Simulation summary

Hf2WCr3 (R-3m, #166); M06-SX; N(E) within ~0.4 eV of E_F 0.361 states/eV per atom
Co2NiCu2 (I4mm), (110) surface, 3.5 Å film; HISS; calculated energy band gap 0.00 eV